First-principles data

crystal  system  method  remark  result
(100)-oriented TiO2/SiO2 superlattice in the rutile structure  3/3 cation-layer stacking, stress-free P2/m structure, axes of ideal rutile, monodomain, clamped-cell response at 0 K  LDA  the same calculation in r2SCAN+rVV10 missed its lab check; undoped rutile TiO2 comes out much too soft  out-of-plane ε_r between E = ±1 MV/cm 22.1; induced polarization perpendicular to the layers at E = 1 MV/cm 1.87 μC/cm²; energy-storage density W at E = 1 MV/cm (E ⊥ layers) 0.94 J/cm³
anatase TiO2 with 1 Al for Ti and 1 Cl for O in 8 formula units  lowest arrangement found, stress-free, space group P1, the ideal anatase cell's axes a ≤ b, single domain at 0 K and fixed strain  PBEsol  the same calculation in r2SCAN+rVV10 missed its lab check; the cell is polar, so this may be a frozen ferroelectric's response  ΔD/(ε_0 ΔE) along b between E = ±1 MV/cm 61.0; b-axis induced polarization at E = 1 MV/cm (stiffer bias polarity) 4.67 μC/cm²; dielectric energy density at 1 MV/cm applied in the less easily polarised sense of the b axis 2.20 J/cm³; P(1 MV/cm) − P(0) along the softer sense of b 5.95 μC/cm²; W_st (1 MV/cm, E ∥ b, softer sense) 3.08 J/cm³
(001)-oriented TiO2/ZrO2 superlattice in the rutile structure  1 and 1 cation planes in turn, stress-free, space group Cmc21, the ideal rutile cell's axes a ≤ b, single domain at 0 K and fixed strain  LDA  the same calculation in r2SCAN+rVV10 missed its lab check; the cell is polar, so this may be a frozen ferroelectric's response; undoped rutile TiO2 comes out much too soft  out-of-plane ε_r between E = ±1 MV/cm 46.1; polarization induced by 1 MV/cm (normal to the layers, in the stiffer sense) 3.86 μC/cm²; energy density stored at 1 MV/cm (normal to the layers, in the stiffer sense) 1.93 J/cm³; polarization induced by 1 MV/cm (normal to the layers, in the softer sense) 4.13 μC/cm²; energy density stored at 1 MV/cm (normal to the layers, in the softer sense) 2.11 J/cm³
perovskite CaTiO3  (001) film at +3% biaxial strain, space group Pmn21, pseudocubic axes a ≤ b, single domain at 0 K and fixed strain  r²SCAN+rVV10 with PBEsol's Born charges and ε∞  this method missed its lab check; the cell is polar, so this may be a frozen ferroelectric's response; r2SCAN+rVV10 overestimates undoped CaTiO3's permittivity  effective out-of-plane k value over ±1 MV/cm 56.3; out-of-plane ΔP at 1 MV/cm 4.90 μC/cm²; out-of-plane energy storage density at 1 MV/cm 2.42 J/cm³
perovskite polymorph of NdGaO3  Pnma, relaxed to zero stress, pseudocubic a ≤ b ≤ c, monodomain, T = 0 K, strain held fixed  PBEsol  not checked against measurements  relative permittivity ε_r in the c direction from the D–E chord between ±1 MV/cm 20.9; electric-field-induced polarisation in the c direction at 1 MV/cm 1.76 μC/cm²; stored energy density U under an electric field of 1 MV/cm along c 0.88 J/cm³
rutile TiO2 with 2 Bi for Ti and 1 O vacancy in 16 formula units  lowest arrangement found, stress-free, space group Cm, the ideal rutile cell's axes a ≤ b, single domain at 0 K and fixed strain  r²SCAN+rVV10 with PBEsol's Born charges and ε∞  this method missed its lab check; the rutile cell can't hold a distortion that may lower it; seems to include a switch that may be irreversible; the cell is polar, so this may be a frozen ferroelectric's response; undoped rutile TiO2 comes out much too soft  relative permittivity ε_r in the c direction from the D–E chord between ±1 MV/cm 314; P(1 MV/cm) − P(0) along c in the stiffer sense 14.04 μC/cm²; U_stored (1 MV/cm, E ∥ c, stiffer polarity) 5.96 J/cm³; induced polarization at 1 MV/cm in the softer direction along the c axis 41.33 μC/cm²; capacitive energy density at a c-axis field of 1 MV/cm (dielectrically softer polarity) 11.40 J/cm³
perovskite polymorph of BaSnO3  (111) layer, +2% equibiaxial strain, R-3m monodomain, pc axes a ≤ b ≤ c, constant-strain conditions at 0 K  r²SCAN+rVV10 with PBEsol's Born charges and ε∞  not checked against measurements; functionals give different space groups  effective out-of-plane k value over ±1 MV/cm 18.8; out-of-plane ΔP at 1 MV/cm 1.57 μC/cm²; out-of-plane energy storage density at 1 MV/cm 0.79 J/cm³
rutile TiO2 with 1 Mg for Ti and 1 O vacancy in 8 formula units  lowest arrangement found, (001) film at -2% biaxial strain, space group Cm, the ideal rutile cell's axes a ≤ b, single domain at 0 K and fixed strain  LDA  the same calculation in r2SCAN+rVV10 missed its lab check; the cell is polar, so this may be a frozen ferroelectric's response; undoped rutile TiO2 comes out much too soft  effective out-of-plane k value over ±1 MV/cm 73.1; out-of-plane induced polarization at 1 MV/cm (stiffer sense) 6.26 μC/cm²; stored energy density at an out-of-plane field of 1 MV/cm in the stiffer direction 3.06 J/cm³
Sr2TiO4:K,Ta (RP structure, 1 K_Sr and 1 Ta_Ti per 4 f.u.)  lowest arrangement found, stress-free, space group Pmm2, the ideal Ruddlesden-Popper cell's axes a ≤ b, single domain at 0 K and fixed strain  r²SCAN+rVV10 with PBEsol's Born charges and ε∞  this method missed its lab check  ΔD/(ε_0 ΔE) along b between E = ±1 MV/cm 72.6; field-induced polarization along b at 1 MV/cm 6.34 μC/cm²; energy stored per unit volume in a 1 MV/cm field parallel to b 3.04 J/cm³
rutile TiO2 with 1 Zr for Ti in 8 formula units  (101) film clamped to the lattice of IrO2, space group P-1, the ideal rutile cell's axes, single domain at 0 K and fixed strain  r²SCAN+rVV10 with PBEsol's Born charges and ε∞  this method missed its lab check; for one orientation of the dopants; undoped rutile TiO2 comes out much too soft  effective out-of-plane k value over ±1 MV/cm 262; out-of-plane ΔP at 1 MV/cm 23.09 μC/cm²; out-of-plane energy storage density at 1 MV/cm 8.58 J/cm³
rutile-phase TiO2  (110) film strained 50% of the way to the lattice of RuO2, space group Cmm2, the ideal rutile cell's axes a ≤ b, single domain at 0 K and fixed strain  PBEsol  the same calculation in r2SCAN+rVV10 missed its lab check; functionals disagree on how polar it is; the cell is polar, so this may be a frozen ferroelectric's response; undoped rutile TiO2 comes out much too soft  effective out-of-plane k value over ±1 MV/cm 338; out-of-plane ΔP at 1 MV/cm 29.85 μC/cm²; out-of-plane energy storage density at 1 MV/cm 16.66 J/cm³
perovskite SrTiO3 with 1 Hf for Ti in 4 formula units  (001) film clamped to the lattice of SrRuO3, space group P1, pseudocubic axes a ≤ b, single domain at 0 K and fixed strain  LDA  the same calculation in r2SCAN+rVV10 missed its lab check; functionals give different space groups; for one orientation of the dopants; the cell is polar, so this may be a frozen ferroelectric's response; omits the quantum motion that keeps real SrTiO3 non-polar  effective out-of-plane k value over ±1 MV/cm 52.6; out-of-plane induced polarization at 1 MV/cm (stiffer sense) 3.81 μC/cm²; stored energy density at an out-of-plane field of 1 MV/cm in the stiffer direction 1.85 J/cm³
Ge-substituted perovskite BaTiO3 (1 Ge on Ti sites per 8 formula units)  unstressed R3m cell, pseudocubic setting a ≤ b ≤ c, monodomain, constant strain, 0 K  LDA  the same calculation in r2SCAN+rVV10 missed its lab check; seems to include a switch that may be irreversible; the cell is polar, so this may be a frozen ferroelectric's response  relative permittivity ε_r in the c direction from the D–E chord between ±1 MV/cm 206; P(1 MV/cm) − P(0) along c in the stiffer sense 6.70 μC/cm²; U_stored (1 MV/cm, E ∥ c, stiffer polarity) 3.00 J/cm³; induced polarization at 1 MV/cm in the softer direction along the c axis 29.52 μC/cm²; capacitive energy density at a c-axis field of 1 MV/cm (dielectrically softer polarity) 3.66 J/cm³
SrTiO3 perovskite with 2 Ta on Ti sites and 1 strontium vacancy per 8 f.u.  0 K clamped monodomain response, lowest-energy atomic arrangement found, zero-stress geometry in P2, axes a_pc ≤ b_pc ≤ c_pc  PBEsol  the same calculation in r2SCAN+rVV10 missed its lab check; the cell is polar, so this may be a frozen ferroelectric's response; omits the quantum motion that keeps real SrTiO3 non-polar  ΔD/(ε_0 ΔE) along b between E = ±1 MV/cm 174; field-induced polarization along b at 1 MV/cm 15.31 μC/cm²; energy stored per unit volume in a 1 MV/cm field parallel to b 5.74 J/cm³
a (100) superlattice of rutile TiO2 and GeO2  2 and 2 cation planes in turn, stress-free, space group Pmn21, the ideal rutile cell's axes, single domain at 0 K and fixed strain  LDA  the same calculation in r2SCAN+rVV10 missed its lab check; undoped rutile TiO2 comes out much too soft  out-of-plane ε_r between E = ±1 MV/cm 25.3; induced polarization perpendicular to the layers at E = 1 MV/cm 2.15 μC/cm²; energy-storage density W at E = 1 MV/cm (E ⊥ layers) 1.07 J/cm³
anatase TiO2 with 1 Sn for Ti in 8 formula units  (001) film at +2% biaxial strain, space group P-42m, the ideal anatase cell's axes a ≤ b, single domain at 0 K and fixed strain  LDA  the same calculation in r2SCAN+rVV10 missed its lab check; functionals disagree on whether it's polar  effective out-of-plane k value over ±1 MV/cm 23.4; out-of-plane ΔP at 1 MV/cm 1.98 μC/cm²; out-of-plane energy storage density at 1 MV/cm 0.99 J/cm³